r²SCAN+rVV10 run on anatase TiO2(001) ALD starting surface with 4.7 terminal hydroxyls (OH) per nm², reaction O-H* + SiCl4 → O-SiCl3* + HCl (first ligand exchange), 1.28 nm² simulation cell (remark: this method missed its lab check on barriers; a lower path may exist; the saddle covers only part of the step) finished: transition-state energy relative to the separated reactants = 0.22 eV, reverse barrier from the adsorbed products = 1.02 eV
LDA run on GaN, layered hexagonal, buckling suppressed by constraint, cation-site dopants Mg (8.33%) and Ti (8.33%), 0 GPa, Ga40Mg4Ti4N48 quasirandom supercell, single configuration (remark: not checked against measurements) finished: energy relative to the wurtzite-type (B4) structure = 341.1 meV per formula unit
r²SCAN+rVV10 run on Si(001) 2×1 surface without co-adsorbates, reaction CH3* + H* → CH4(g) (recombinative desorption) at neighbouring atoms of two dimers in one row (Si-CH3 and Ge-H), 2.36 nm² simulation cell finished: transition-state interatomic distance of the C–H bond made in the reaction = 1.44 angstrom, transition-state interatomic distance of the Si–C bond broken in the reaction = 2.08 angstrom, transition-state interatomic distance of the Ge–H bond broken in the reaction = 1.89 angstrom, lower-bound estimate of the transition structure's imaginary frequency = 1284 1/cm
r²SCAN on HSE06 geometries run on β-SiC, interstitial silicon (Si_i), 3C polytype, charge +1, spin 1/2, about Cs symmetry, nucleus: Si with 3 C at 1.75 to 1.95 Å and 4 Si at 2.14 to 2.48 Å, part of the defect and with the most spin (remark: this charge is never the stable one; the state is in doubt; the isotropic part lacks core polarization) finished: A_iso(²⁹Si) = -566 MHz, silicon-29 dipolar hyperfine coupling constant (A∥ − A_iso)/2 = -46.7 MHz
ωB97M-V/SMD//B3LYP-D4 run on the aqueous cleavage of the Zr-O bond of Zr(OH)3-OZr(OH)3 (a cluster model of ZrO2) by H2SO4, 3 further explicit waters, etchant at 1 mol/L, its parts already together, a path on which the metal first binds the new group (remark: this method missed its lab check; includes the metal's uptake of water; the metal may hold too few waters; forms with a further bridge, which can be much lower, were left out) finished: electronic energy of the entrance-channel complex relative to the separated-reactant asymptote = -201.3 kJ mol⁻¹, electronic energy of the first saddle point (Zr–O bond formation) measured from the separated reactants = -186.8 kJ mol⁻¹, relative electronic energy of IM1 with the bond uncleaved and a new non-water group on the metal center (separated reactants as zero) = -244.6 kJ mol⁻¹, relative electronic energy of TS2 (H transfer, separated reactants as zero) = -198.1 kJ mol⁻¹, relative electronic energy of intermediate 2 with the bond uncleaved and a new ligand other than water at the metal center (separated reactants = 0) = -211.9 kJ mol⁻¹, ΔE_el of the Zr–O bond-breaking transition state TS3 vs. separated reactants = -188.3 kJ mol⁻¹
optB88-vdW//rev-vdW-DF2 run on flake-C10 adsorbed on Mo(321), flake-C10: two fused rings of six bare carbon atoms (remark: the same calculation in rev-vdW-DF2 missed its lab check) finished: formation energy w.r.t. CH4(g) + H2(g) = 13.48 eV
transition-state theory on rev-vdW-DF2//r²SCAN+rVV10 run on a-SiO2 slab with 4.1 surface OH per nm², bis(cyclopentadienyl)ruthenium adsorbed on a full inhibitor layer of acetic acid (bound by AcOH + OH* → C2H3O2* + H2O; 3.4 per nm²), surface cell area 1.45 nm², p = 10 Pa (remark: not checked against measurements; one patch of a glass that a learned potential made; the slab has a lower form; with estimated vibrations) finished: log₁₀ of the equilibrium fractional surface coverage of the undissociated molecule at 250 °C, reactions excluded = -7.5
PBEsol run on TaC (Fm-3m, no. 225), silicon atoms randomly occupying tantalum lattice sites, Ta-site fraction 12%, overall site fraction 5.8/100 finished: Fermi-level DOS per atom = 0.28 states/(eV atom)
r²SCAN with a full core hole run on amorphous In-Ga-Zn oxide (In:Ga:Zn = 5:1:3), random O atom, defect-free (remark: such values missed their lab check; a learned potential made the glass) finished: ⟨E_onset⟩ of O K-edge XAS over the 3 sites bound to 2 In and 1 Zn (σ = 0.25 Mb, 1 eV smearing, energy scale set by the measured ZnO peak) = 531.18 eV, ⟨E_onset⟩ of O K-edge XAS over the 7 sites bound to 2 In and 2 Zn (σ = 0.25 Mb, 1 eV smearing, energy scale set by the measured ZnO peak) = 531.85 eV, mean O K-edge NEXAFS onset of the 4 sites having 3 In as bonded neighbours (threshold of 0.25 Mb, spectra broadened by 1 eV and calibrated to the experimental peak of ZnO) = 531.27 eV, ⟨E_onset⟩ of O K-edge XAS over the 5 sites bound to 3 In and 1 Zn (σ = 0.25 Mb, 1 eV smearing, energy scale set by the measured ZnO peak) = 531.65 eV, centroid of the O K-edge X-ray absorption spectrum between 528 and 548 eV, broadened by 1 eV, aligned to the experimental peak of ZnO and averaged over 32 sites = 538.39 eV, center of gravity of the O K-edge absorption spectrum between 528 and 548 eV (broadened by 1 eV, calibrated against the measured peak of ZnO, lowest of 32 sites) = 537.93 eV
scalar-relativistic r²SCAN run on isolated neutral Mg–I atom pair, lowest electronic state found, classical scattering, repulsive part of the potential, I projectile on a stationary Mg target, lab-frame energy (remark: not checked against measurements) finished: −(1/N)(dE/dx)_n at E = 622 eV = 670 eV Å², −(1/N)(dE/dx)_n at E = 1866 eV = 1170 eV Å², −(1/N)(dE/dx)_n at E = 6221 eV = 1970 eV Å², −(1/N)(dE/dx)_n at E = 18664 eV = 2770 eV Å²
RPBE ΔSCF on r²SCAN+rVV10 geometries run on pristine Rh(111), C atom (in C2H5; bonded to 2 H and C, and to 2 Rh of the surface; one of 2 alike) of reacted GaEt3 (split into C2H5Ga (on Rh) and 2 × C2H5 (on Rh)), adsorbate coverage of 1.01 per nm² (remark: not checked against measurements; other products may be lower) finished: core-level C 1s binding-energy shift (relative to C bonded to 2 H, C and Ga in gaseous GaEt3, after adding the adsorbate-free surface's work function) = -0.54 eV
ωB97M-V/C-PCM//B3LYP-D4 run on aqueous wet-etch step in which two HF together break the Si-O bond of the SiO2 model Si(OH)3-OSi(OH)3, associative mechanism, 3 additional explicit waters, preformed etchant complex at 1 mol/L (remark: this method missed its lab check) finished: Gibbs energy change ΔG for forming the prereaction complex from the separated reactants at 25 °C = 29.0 kJ mol⁻¹, G_rel of the 1st TS (forming Si–F bond, 25 °C, zero at separated reactants) = 57.0 kJ mol⁻¹, Gibbs free energy of the intermediate (adduct) relative to the separated reactants at 25 °C = 35.7 kJ mol⁻¹, free energy of the second transition state (Si–O bond breaking and 2 hydrogen transfers) with respect to the isolated reactants at 25 °C = 43.5 kJ mol⁻¹, ΔG of the product complex vs. separated reactants (25 °C) = 19.8 kJ mol⁻¹
LDA run on GaN (wurtzite), Lu content 33.3% of cation sites, (0001)-oriented film at +1% biaxial strain, single Ga32Lu16N48 special quasirandom structure, monodomain (remark: the same calculation in r2SCAN+rVV10 missed its lab check) finished: d33,f (clamped film, out-of-plane) = 10.13 pm/V
HSE06 + Boltzmann transport with a constant mean free path run on YPdSi (Pmmn), r2SCAN structure, axes a < c < b (remark: the same calculation in r2SCAN missed its lab check; so anisotropic that a polycrystal's value can lie far from the mean) finished: n_H(295 K) from the magnitude of the mean Hall coefficient = 1.47 ×10²² cm⁻³, ratio of Hall mobility to mean free path (in nm) at 295 K = 1.64 cm²/Vs
r2SCAN run on polar orthorhombic (Pca21) HfO2 with Sc on 6.25% of the cation sites and compensating vacancies on 1.56% of the O sites, fully relaxed, one Hf30Sc2O63 special quasirandom structure (SQS), single-domain, x_1 along the long axis and x_3 along P, with P referenced to fluorite (remark: not checked against measurements) finished: piezoelectric tensor component e33 = -1.13 C/m2, piezoelectric tensor component e31 = -1.62 C/m2, piezoelectric tensor component e32 = -1.35 C/m2, piezoelectric tensor component e15 = -0.26 C/m2, piezoelectric tensor component e24 = 0.60 C/m2
r²SCAN on r²SCAN+rVV10 geometries run on gaseous 4-methylamino-3-penten-2-one (Hacnac), O atom (bonded to C; accepting an H bond from N), free gas-phase molecule finished: Q_Bader of O (ground state) = -1.20 e, final-state Bader charge of O, including the core-hole charge = -0.70 e